First-principles data

Cr2Ta2C3 (space group C2/m) / PET-OMat-S (machine-learned potential) / minimum optical phonon frequency ω_min at the Γ point (imaginary modes negative): 133.0 cm⁻¹